Computed values

W3MoS2Se6 (space group P3m1) was studied in HSE06@PBE, where its computed band gap equals 1.07 eV.